Computed values

Compound & Method & Remark & Result \\
\hline
TiAl(101) on baddeleyite-type ZrO2(−111) & r2SCAN+rVV10 & this method failed a lab check: a work of adhesion's change between two substrates & work of separation 1.57 J/m²; work of adhesion (at most twice the metal's surface energy) 1.57 J/m²; contact angle 104 degrees \\
film of orthorhombic CrB(010) on orthorhombic GeS(100) & r2SCAN+rVV10 & this method failed a lab check: work of separation & work of separation 2.40 J/m² \\
film of fcc Au(111) on antifluorite Na2Te(111) & r2SCAN+rVV10 & this method failed a lab check: work of separation & work of separation 0.632 J/m² \\
film of orthorhombic InPO4(011) on 4H SiC(11-20) & r2SCAN+rVV10 & - & work of separation 1.83 J/m²; shortest distance across 1.68 Å; interface dipole 0.974 eV \\